Computed values

| Formula | Space group | Case | Theory | Ionization potential [eV] |
|---|---|---|---|---|
| molybdenum dinitride | P-6m2, no. 187 | (10-12) facet, terminated by MoN over N, from the bulk band edges | r2SCAN | 4.17 |
| KPdPS<sub>4</sub> | P4<sub>2</sub>/mnm, no. 136 | (112) facet, terminated by a half-occupied layer of P over S, from the bulk band edges | HSE06 | 6.16 |
| Ba2Cu2O5 | Pna21 | (100) surface, ending in O (out of BaO) over Cu, Ba (out of BaO) and O, from the bulk band edges | HSE06 | 5.76 |
| Cs<sub>3</sub>NpO<sub>4</sub>(OH)<sub>2</sub>·3H<sub>2</sub>O | C2/c, no. 15 | (11-1) facet, terminated by 2 H over O (out of CsO<sub>2</sub>), H, 2 Cs, CsO (out of CsO<sub>2</sub>), O, OH, O<sub>3</sub>H, H, H and H, from the bulk band edges | HSE06 | 5.50 |